DFT results

VWS₂Se₂ [P6̄m2] by LDA => density of states within about 0.2 eV of the Fermi level 0.529 states/eV per atom, largest spin moment on one atom 0.005 μB, spin polarisation near the Fermi level -5.99 %
Fe6Co5Ni [Pmmm], +0.8% uniaxial strain along [010] by PBE => longest distance from Co to its first shell of neighbours 2.472 Å, mean transverse strain -0.331 %
In3AlGa2N6 [P31m], +3% uniaxial strain along [0001] by PBEsol => lattice constant a 5.740 Å, lattice constant c 5.646 Å, density 6.132 g/cm³, mean distance to the nearest neighbour 1.984 Å, shortest distance from Ga to its first shell of neighbours 1.949 Å, longest distance from Ga to its first shell of neighbours 2.033 Å
Cu₅Nb [P6₃22] by r2SCAN => density 8.926 g/cm³, mean distance to the nearest neighbour 2.564 Å, lattice constant a 4.519 Å, lattice constant c 8.638 Å, mean distance from the Nb site to its 12 nearest neighbours 2.629 Å
ordered ZnS₀.₅Se₀.₅ [P4̄m2], -1% uniaxial strain parallel to [100] by PBE+D3(BJ) => calculated band gap 1.78 eV
CuAu-ordered Ga₀.₅Al₀.₅N [P4̄m2], -3% uniaxial strain parallel to [001] by PET-OMat-S (machine-learned potential) => volume 11.1 Å³ per atom
NiPdFe [Imm2], -3% uniaxial strain parallel to [010] by r2SCAN => net moment 1.35 μB per atom
ordered Hg₀.₂₅Zn₀.₇₅S [P3m1] by PBE => energy of formation -0.77 eV per atom